When the (1 1 0) surface of zinc-blende gallium monophosphide (F-43m) (9.6 Å thick film) is calculated with PBE+D3(BJ), the conduction band minimum below the vacuum level is 4.28 eV. In the lab, the (110) surface of GaP (F-43m) shows an electron affinity of 3.45 eV (single crystal, (110) face, cleaved surface, approximate preliminary value, photoemission).

When the (1 1 1) surface of cubic disilver oxide (8.3 Å thick film) is calculated with PBE+D3(BJ), the conduction band minimum below the vacuum level is 4.48 eV.

We ran RPBE on the (1 1 0) surface of cubic AlN (aluminium nitride) (F-43m) (9.3 Å thick film) and found that its conduction band minimum below the vacuum level is 2.93 eV. Experiment gives AlN (phase not stated) an electron affinity of 1.9 eV (clean surface, approximate).

When the (1 0 0) surface of orthorhombic ordered Sn0.25Si0.75 (Pmn21) (8.1 Å layer with hydrogen surface passivation) is calculated with BLYP, the conduction band minimum below the vacuum level is 3.21 eV.

When the (11-20) surface of trigonal Cd2AsCl (P3m1) (4.5 Å thick film) is calculated with RPBE, the conduction band minimum below the vacuum level is 3.41 eV.

When the (11-20) surface of rhombohedral Sc2O3 (scandium sesquioxide) (R3m) (10.2 Å thick film) is calculated with GGA-PBEsol, the conduction band minimum below the vacuum level is 1.50 eV.

We ran WC on a sheet of PbBrI (P3m1) (1 layer) (remark: doubtful) and found that its conduction band minimum below the vacuum level is 3.88 eV.

We ran PW91 on the (10-10) surface of trigonal Al6SbP2As3 (P31m) (18.1 Å thick film) and found that its conduction band minimum below the vacuum level is 3.88 eV.

We ran HSE06@PBE on the (11-20) surface of trigonal ordered Mg0.25Zn0.75S (P3m1) (7.7 Å thick film) and found that its conduction band minimum below the vacuum level is 3.04 eV.

When the (11-20) surface of rhombohedral ordered Sc0.75Al0.25N (R-3m) (6.3 Å thick film) is calculated with GGA-PBE, the conduction band minimum below the vacuum level is 2.54 eV.

We ran HSE on a (001)-oriented slab of CaBr2 (calcium dibromide) (thickness of about 11 Å, with substitution of the outermost Ca by Sr) and found that its conduction band minimum below the vacuum level is 1.67 eV.

We ran GGA-PBEsol on the (1 1 1) surface of cubic Mg2OsH6 (Fm-3m) (3.8 Å thick film) and found that its conduction band minimum below the vacuum level is 1.52 eV.

When an atomically thin sheet of monoclinic WMoS3Se (Cm) (2 layers thick) is calculated with vdW-DF-cx (remark: doubtful), the conduction band minimum below the vacuum level is 4.78 eV.

When the (1 0 0) surface of orthorhombic SnHfO4 (Cmmm) (13.5 Å thick film) is calculated with LDA, the conduction band minimum below the vacuum level is 6.35 eV.

We ran optB88-vdW on a (100) film of SrZnPF (about 8 Å thick, with Cd for the outermost Zn) and found that its conduction band minimum below the vacuum level is 3.30 eV.

When a (100)-oriented slab of SnO2 (tin(IV) oxide) (film thickness ~7 Å) is calculated with GGA-PBEsol, the conduction band minimum below the vacuum level is 6.39 eV.

When an atomically thin sheet of In5GaTe4Se2 is calculated with LAK (remark: doubtful), the conduction band minimum below the vacuum level is 3.48 eV.

We ran GGA-PBE on an atomically thin sheet of monoclinic TeCrO6 (Pm) (1L nanosheet) (remark: doubtful) and found that its conduction band minimum below the vacuum level is 6.97 eV.

When the (11-20) surface of AlH3 (R-3c) (6.6 Å film) is calculated with GGA-PBEsol, the conduction band minimum below the vacuum level is 4.01 eV.

When the (0 0 1) surface of monoclinic ordered Zr0.5Ti0.5O2 (P2/c) (5.1 Å thick film) is calculated with LDA, the conduction band minimum below the vacuum level is 3.40 eV.

When N substituting for S in a sheet of WSSe (1 in 12) is calculated with GGA-PBEsol, the conduction band minimum below the vacuum level is 5.13 eV.

We ran PBEsol+D3 on an atomically thin sheet of trigonal ordered InSe0.5S0.5 (P-3m1) (2 layers thick) and found that its conduction band minimum below the vacuum level is 4.50 eV.

When the (1 0 0) surface of tetragonal ordered Ga0.5Al0.5P (P-4m2) (5.8 Å thick film) is calculated with GGA-PBEsol, the conduction band minimum below the vacuum level is 5.07 eV.

When a (10-10)-oriented slab of InGaAlAs3 (film thickness ~7 Å, plane indexed on the ordered lattice) is calculated with HSE03, the conduction band minimum below the vacuum level is 3.74 eV.

We ran optB86b-vdW on an atomically thin sheet of monoclinic ordered In0.5Ga0.5Se (Cm) (2 layers thick) and found that its conduction band minimum below the vacuum level is 4.56 eV.

When the (11-20) surface of rhombohedral BeGeAs2 (R3m) (3.8 Å thick film) is calculated with LDA, the conduction band minimum below the vacuum level is 4.58 eV.

We ran GGA-PBEsol on the (11-20) surface of trigonal TiAlN2 (P3m1) (6.3 Å thick film) and found that its conduction band minimum below the vacuum level is 3.16 eV.

When a V_Nb^× center (5-fold site) in a sheet of Nb2O5 (diniobium pentoxide) (supercell of 28 atoms) is calculated with GGA-PBEsol (remark: doubtful), the conduction band minimum below the vacuum level is 8.98 eV.

When the (1 0 0) surface of double perovskite strontium magnesium tungstate (I4/m) (8.3 Å thick film) is calculated with LDA, the conduction band minimum below the vacuum level is 3.69 eV.

When an atomically thin sheet of monoclinic BiSbS3 (Cm) (2 layers thick) is calculated with HSE06@PBE (remark: doubtful), the conduction band minimum below the vacuum level is 5.11 eV.

We ran PBEsol+D3(BJ) on a sheet of Tl2O (R-3m) (2 layers) and found that its conduction band minimum below the vacuum level is 3.73 eV.

We ran GGA-PBEsol on the (11-20) surface of InGaNSb (R3m) (3.9 Å film) and found that its conduction band minimum below the vacuum level is 3.66 eV.